First-principles data

baddeleyite-type HfO2, (Sn_Hf + Ba_Hf) complex, most stable configuration of each charge state | DD-r²SCAN (remark: not checked against measurements) | relaxation volume (charge -1, Fermi level at the valence band top): 19.7 Å³ | relaxation volume (charge -1, Fermi level at the conduction band bottom): 18.4 Å³